Computed values

formula  space group  method  result
Ag4Zn2Ga  No. 65  PET-OMat-S (machine-learned potential)  Voigt–Reuss–Hill shear modulus 23.86 GPa; Hill Young's modulus E_H 64.83 GPa; Poisson's ratio (Voigt–Reuss–Hill average) 0.358; v_L (polycrystal) 3.573 km s⁻¹; polycrystalline transverse sound velocity 1.678 km s⁻¹; θ_D^el 215.8 K
Sb2CrO2Te3  No. 139  AM05  net magnetization 0.4 μB per atom